DFT results

Formula & Symmetry & Theory & Direction-averaged hole mass m$_{h}$ (harmonic mean) [m_0] \\
\hline
PbCd$_{3}$S$_{2}$Se$_{2}$ & R3m, No. 160 & TASK & 0.794 \\